DFT results

HSE06+D3 predicts that Sc2GaAlO6 (space group P21/c) has an average volume per atom of 9.4 Å3/atom. r2SCAN predicts that LaLu$_{3}$Cr$_{6}$O$_{24}$ (lanthanum lutetium chromium oxide) (space group P$\bar{1}$, #2) has an average volume per atom of 13.9 Å3/atom. r²SCAN+U gives SrBi$_{2}$O$_{4}$ (strontium bismuth oxide) (space group C2/c, #15) an average volume per atom of 19.3 Å3/atom. r2SCAN gives Fe$_{6}$Ge$_{2}$N (space group I4/mmm, #139) an average volume per atom of 11.6 Å3/atom. r2SCAN predicts that Rb$_{3}$Ta$_{2}$As$_{4}$O$_{12}$I (space group R$\bar{3}$, #148) has an average volume per atom of 19.4 Å3/atom. r2SCAN gives LiFe$_{4}$B$_{4}$ (lithium iron boride) (space group P4$_{2}$/n, #86) an average volume per atom of 10.0 Å3/atom. r2SCAN gives LiCa3ErO5 (space group P21, no. 4) an average volume per atom of 13.1 Å3/atom. r²SCAN+rVV10 predicts that Cs5BiHfO3 (space group Cmc21, no. 36) has an average volume per atom of 36.6 Å3/atom. HSE06 gives CaBe11Se12 (space group R-3c) an average volume per atom of 18.6 Å3/atom. PBEsol gives Ni$_{2}$CuZn$_{2}$Si (nickel copper zinc silicide) (space group P4/mmm, #123) an average volume per atom of 11.6 Å3/atom. r2SCAN predicts that SrCa(O2)2 (space group C2) has an average volume per atom of 13.5 Å3/atom. r2SCAN gives Ta$_{3}$CuGe$_{2}$C (space group Fd$\bar{3}$m, #227) an average volume per atom of 14.0 Å3/atom. r2SCAN predicts that the Pd-Pt-Ga compound PdPtGa (space group Pnma, #62) has an average volume per atom of 14.8 Å3/atom. r2SCAN gives Rb2O2 (space group Immm) an average volume per atom of 22.1 Å3/atom. r2SCAN predicts that ThPt63 (space group Fm-3m) has an average volume per atom of 15.5 Å3/atom. r2SCAN predicts that KInO$_{2}$ (potassium indium oxide) (space group Pbca, #61) has an average volume per atom of 17.6 Å3/atom. r²SCAN+rVV10 gives SrY$_{2}$Ga$_{2}$O$_{5}$S$_{2}$ (space group I4/mmm, #139) an average volume per atom of 13.7 Å3/atom. r²SCAN+rVV10 gives Mg$_{2}$ZnBeTe$_{4}$ (magnesium zinc beryllium telluride) (space group Pm, #6) an average volume per atom of 27.2 Å3/atom. r²SCAN+rVV10 predicts that SrTaN2 (space group P21/m) has an average volume per atom of 15.2 Å3/atom. r2SCAN predicts that Ti$_{4}$Pt$_{4}$AlGe$_{3}$ (titanium platinum aluminum germanide) (space group P$\bar{4}$3m, #215) has an average volume per atom of 17.6 Å3/atom. r2SCAN predicts that the Sc-Cu-Al compound ScCu$_{14}$Al (space group Pmm2, #25) has an average volume per atom of 12.2 Å3/atom. r2SCAN predicts that La$_{5}$Th$_{3}$Ge$_{6}$ (lanthanum thorium germanide) (space group Amm2, #38) has an average volume per atom of 27.7 Å3/atom. r2SCAN gives the Mg-Pt-Zn compound MgPt$_{5}$Zn$_{2}$ (space group I4/mmm, #139) an average volume per atom of 14.7 Å3/atom. r²SCAN+D4 predicts that Si$_{4}$ON$_{4}$H$_{2}$ (space group Cmc2$_{1}$, #36) has an average volume per atom of 11.6 Å3/atom.